Calculations on Si–C bond scission by water in the low-k SiOCH cluster model SiF3–CH3 under aqueous conditions (A-type (associative) path, +1 explicit H2O, neat water) with ωB97M-V/C-PCM//B3LYP-D4 (remark: this method missed its lab check; a structure keeps a stray imaginary mode) yield a Gibbs free energy of the first transition state (Si-O bond formation) relative to the separated reactants at 25 °C of 33.5 kJ mol⁻¹.
With PBE0-D3(BJ)/SMD//B3LYP-D4, we obtain for the rupture of the Si–N linkage upon OH⁻ attack on Si(NH2)3–NH2 (a molecular model of silicon nitride) in aqueous media (+1 explicit H2O, [etchant] = 1 M, associative route) (remark: this method missed its lab check; with so few waters the separated reactants lie too high, so the etchant seems too reactive) a Gibbs free energy of the first transition state (Si-O bond formation) relative to the separated reactants at 25 °C of 67.8 kJ mol⁻¹, a ΔG for forming the first intermediate, an adduct, from the separate reactants at 25 °C of 36.6 kJ mol⁻¹, a free energy of intermediate 2 (an adduct) with respect to the isolated reactants at 25 °C of 26.9 kJ mol⁻¹, an Int3 adduct free energy vs. free reactants (25 °C) of 25.3 kJ mol⁻¹, a G_rel of the 3rd TS (Si-N bond-breaking step, T = 25 °C, zero at isolated reactants) of 37.8 kJ mol⁻¹ and a Gibbs energy ΔG of the post-reactive complex relative to the reactants at infinite separation (25 °C) of -33.5 kJ mol⁻¹.
Calculations on Ge-Ge scission by NH2O⁻(aq) (Ge model cluster: GeH(OH)2-GeH3) (extra explicit waters: 3, etchant: 1 M, mechanism: associative) with ωB97M-V/C-PCM//B3LYP-D4 (remark: this method missed its lab check; no saddle was found, so a constrained structure stands in for it) yield a Gibbs free energy of the first transition state (Ge-O bond formation) relative to the separated reactants at 25 °C of 18.3 kJ mol⁻¹.
Calculations on the aqueous cleavage of the Ge-H bond of GeH3-H by NH2O⁻ (3 further explicit waters, etchant at 1 mol/L, direct path with no adduct) with LC-ωPBE-D3(BJ)/SMD//B3LYP-D4 (remark: this method missed its lab check; no saddle was found, so a constrained structure stands in for it) yield a Gibbs energy at 25 °C of transition state 1 (Ge–O formation with Ge–H scission) with respect to the infinitely separated reactants of 123.4 kJ mol⁻¹.
With DLPNO-CCSD(T)/CBS//B3LYP-D4 plus ωB97M-V/SMD solvation, we obtain for NH4⁺-assisted cleavage by F⁻ of the Ge–Si bond in a GeH3-SiH3 cluster representing SiGe in water (with 3 extra waters treated explicitly, 1 mol L⁻¹ preassembled etchant, direct pathway involving no adduct) (remark: this method missed its lab check; no saddle was found, so a constrained structure stands in for it) a Gibbs energy at 25 °C of transition state 1 (Ge–F formation with Ge–Si scission) with respect to the infinitely separated reactants of 173.8 kJ mol⁻¹ and a Gibbs free energy of TS2 (Ge–O bond formation) relative to the separated reactants at 25 °C of 177.0 kJ mol⁻¹.
Calculations on the cleavage of the Si–H bond in SiH(SiH3)F-H (Si cluster model) by aqueous HF2⁻ (extra explicit waters: 3, etchant: 1 M, mechanism: associative) with r2SCAN-D4/SMD//B3LYP-D4 (remark: this method missed its lab check; no saddle was found, so a constrained structure stands in for it) yield a Gibbs free energy of the first transition state (Si-F bond formation) relative to the separated reactants at 25 °C of 29.5 kJ mol⁻¹.
Calculations on the aqueous cleavage of the Sn-O bond of Sn(OH)3-OSn(OH)3 (a cluster model of SnO2) by H2O2 (keeping its O-O bond) (3 further explicit waters, etchant at 1 mol/L, a path on which the metal first binds the new group) with r2SCAN-D4/SMD//B3LYP-D4 (remark: this method missed its lab check; no saddle was found, so a constrained structure stands in for it; includes the metal's uptake of water; the metal may hold too few waters; forms with a further bridge, which can be much lower, were left out) yield a Gibbs free energy of the first transition state (Sn-O bond formation) relative to the separated reactants at 25 °C of -68.5 kJ mol⁻¹.
With ωB97M-V/C-PCM//B3LYP-D4, we obtain for H3PO4-assisted hydrolysis of the Si–N bond in the silicon nitride cluster model SiF3-NHSiF3 in aqueous solution (extra explicit waters: 3, etchant: 1 M, mechanism: associative) (remark: this method missed its lab check; no saddle was found, so a constrained structure stands in for it) a Gibbs free energy of the first transition state (Si-O bond formation) relative to the separated reactants at 25 °C of 34.3 kJ mol⁻¹.